Computed values

[r²SCAN+rVV10] α-cristobalite SiO2(101) with 4.9 single silanols per nm², band of the bend of OH bonded to Ir and Si (one mode per cell) at the reacting site after the step O-H* + Ir(EtCp)(cod) → O-Ir(cod)* + EtCpH (cod = 1,5-cyclooctadiene), 1.6 nm² cell (remark: such values missed their lab check in r2SCAN+rVV10; the product may have lower forms): band position (harmonic approximation) = 1051 cm⁻¹